First-principles data

Within r2SCAN-D4/SMD//B3LYP-D4, the aqueous cleavage of the Si-C bond of Si(OH)3-CH2Cl (a cluster model of a low-k film, as made or after a plasma) by water (3 further explicit waters, in pure water, associative path) (remark: this method missed its lab check; the change with temperature is unreliable) is found to have a base-10 logarithm of the per-bond Eyring rate (s⁻¹) in neat water at 80 °C of -11.6 and a base-10 logarithm of the per-bond Eyring rate (s⁻¹) in neat water at 160 °C of -8.8.
the aqueous cleavage of the Si-N bond of Si(OPO(OH)2)(OH)2-NHSiH3 (a cluster model of nitride in phosphoric acid) by HF2⁻ (3 further explicit waters, etchant at 1 mol/L, associative path) was studied in LC-ωPBE-D3(BJ)/SMD//B3LYP-D4 (remark: this method missed its lab check; the change with temperature is unreliable; ωB97M-V's Si-N barriers are far below those from measured etch rates), where its log10(k_Eyring/s⁻¹) per bond at 80 °C with 1 mol/L etchant equals 8.7.